Calculated properties

Sb2Te2Se3 (C2/m) / LDA (remark: doubtful: the cell and its end members may not have kept one structure) / energy of mixing from Sb2Te5 and Sb2Se5 in the C2/m structure -7.123 meV/atom